DFT results

formula & symmetry & case & functional & remark & result \\
\hline
tetragonal Zn$_{2}$SnGeP$_{4}$(001) surface & I$\bar{4}$, No. 82 & - & r2SCAN meta-GGA & - & E$_{surf}$ 0.93 J/m² \\
monoclinic Ti$_{5}$Sn$_{2}$(001) surface & C2/m, No. 12 & - & DFT (PBEsol) & - & E$_{surf}$ 1.82 J/m² \\
orthorhombic MgVO$_{3}$(101) surface & Cmcm, No. 63 & - & r2SCAN meta-GGA & - & E$_{surf}$ 0.88 J/m² \\
elpasolite Cs$_{2}$NaScF$_{6}$ & Fm$\bar{3}$m, No. 225 & - & r2SCAN meta-GGA & - & volume per atom 17.1 Å3/atom \\
trigonal In$_{2}$HfF$_{6}$ & P$\bar{3}$m1, No. 164 & - & HSE06+D3 & - & calculated VBM–CBM gap 1.77 eV \\
tetragonal GaTiTaO$_{6}$ & P4$_{2}$nm, No. 102 & - & Meep, on r²SCAN with the gap of HSE06 & - & wire-grid polarizer extinction ratio at 193 nm 31.5 dB; transmittance of the wire-grid polariser at a wavelength of 193 nm 28 % \\
tetragonal Sc$_{4}$HfN$_{4}$ & I4/m, No. 87 & - & Meep, on r²SCAN & - & wire-grid polarizer extinction ratio at 248 nm 24.2 dB; transmittance of the wire-grid polariser at a wavelength of 248 nm 48 % \\
In3AsS3 & R3m & (01-11) surface & r²SCAN+rVV10 & - & E$_{surf}$ 0.38 J/m² \\
hexagonal HfTa$_{2}$ & P6$_{3}$/mmc, No. 194 & - & r²SCAN, from the optical spectrum & - & free-carrier plasma energy 3.20 eV \\
TiTaN2 & R-3m & - & r2SCAN meta-GGA & - & smallest principal value of the plasma frequency tensor 8.55 eV; ω$_{p}$ (maximum over directions) 9.15 eV; unscreened plasma frequency along a 9.15 eV; ħω_p,b 9.15 eV; plasma energy along the c direction 8.55 eV; r.m.s. velocity on the Fermi surface 8.67 10⁵ m/s \\
monoclinic RaMn$_{2}$O(PO$_{4}$)$_{2}$ & C2, No. 5 & - & r²SCAN+U & - & density 4.67 g cm⁻³; energy above the convex hull of competing phases 26 meV atom⁻¹ \\
monoclinic ZrMo$_{2}$O$_{8}$ & C2/c, No. 15 & - & G0W0 with spin-orbit coupling & - & calculated VBM–CBM gap 4.79 eV \\
orthorhombic Gd$_{3}$FeO$_{6}$ & Cmc2$_{1}$, No. 36 & - & Boltzmann equation in r²SCAN+U & without scattering by spins & lattice thermal conductivity anisotropy κ$_{max}$/κ$_{min}$ at 300 K (r2SCAN+U) 1.61; smallest eigenvalue of the κ$_{lat}$ tensor (r2SCAN+U, T = 300 K) 3.74 W/m·K; average lattice thermal conductivity at 300 K from the Boltzmann transport equation with r2SCAN+U 4.71 W/m·K \\
orthorhombic Tb$_{2}$Co$_{3}$Ge$_{5}$ & Ibam, No. 72 & - & r2SCAN meta-GGA & 4f moments left out & largest atomic magnetic moment 0.94 Bohr magnetons; net magnetization 0.07 T; spin polarization ratio at the Fermi energy (absolute value) 10 %; E(lowest non-FM order) − E(FM) 6 meV per magnetic atom \\
monoclinic Sc$_{8}$Ni$_{2}$Rh & C2/m, No. 12 & - & r2SCAN meta-GGA & - & density 4.45 g cm⁻³; energy above the convex hull of competing phases -3 meV atom⁻¹; atomisation energy per atom 4.65 eV/atom; DOS(E$_{F}$) 0.82 per eV per atom \\
Mg14ZnVO16 & P4/mmm & - & r²SCAN+U & - & volume per atom 9.4 Å3/atom \\